| Crystal | Symmetry | Method | Magnetization M [Bohr magnetons per atom] |
|---|---|---|---|
| Co3Fe7SbO16 | #186 | r2SCAN+U | 1.0 |